Task: estimate the ωB97X-D3(BJ) result for gaseous Ru(chd) (name: (1,3-cyclohexadiene)ruthenium).
Answer: min. Ru-C distance (centre to ligand) 2.038 Å and center-to-ligand d_max(Ru–C) 2.061 Å